At the vdW-DF2 level, Ga<sub>9</sub>Co<sub>2</sub>Sr (P6/mmm, no. 191) (remark: doubtful) shows a DOS near E<sub>F</sub> (about ±0.4 eV) of 0.407 states/eV per atom.

According to r2SCAN+D3(BJ), AlTi<sub>8</sub>S<sub>9</sub> (R3m, no. 160) (two solute atoms near each other) has a DOS near E<sub>F</sub> (about ±0.4 eV) of 0.334 states/eV per atom and a pair binding energy (negative = bound) of 0.001 eV.

At the r²SCAN level, a Mn dopant on a Zr site (6-fold site) in AlZr<sub>3</sub>C<sub>2</sub> MAX phase (on 1 of 18 sublattice sites) shows a DOS near E<sub>F</sub> (about ±0.4 eV) of 0.296 states/eV per atom.

According to r²SCAN, a Cr dopant on a Fe site in B35 iron germanide (on 1 of 18 sublattice sites) has a DOS near E<sub>F</sub> (about ±0.4 eV) of 0.546 states/eV per atom, a spin polarization near the Fermi level of -5.74 % and a maximum site-projected spin moment of 2.498 μB.

According to r2SCAN-L, a neutral Zn-on-Mg antisite (next to 7 Mg, 1 Y and 6 Zn) in Mg7YZn5 (Cm) (26-atom cell) has a DOS near E<sub>F</sub> (about ±0.4 eV) of 0.326 states/eV per atom.

According to MVS, an atomically thin sheet of Nb<sub>2</sub>CSSe has a DOS near E<sub>F</sub> (about ±0.4 eV) of 0.268 states/eV per atom.

According to HSE, a Bi dopant on a Ge site in Cu<sub>2</sub>GeTe<sub>3</sub> (copper germanium telluride) (Cc, no. 9) (on 1 of 6 sublattice sites) has a DOS near E<sub>F</sub> (about ±0.4 eV) of 0.182 states/eV per atom.

At the HSE level, Ge substituting for As (site 3 of 4) in CoPdAs6 (C2/m) (1 in 24) shows a DOS near E<sub>F</sub> (about ±0.4 eV) of 0.265 states/eV per atom.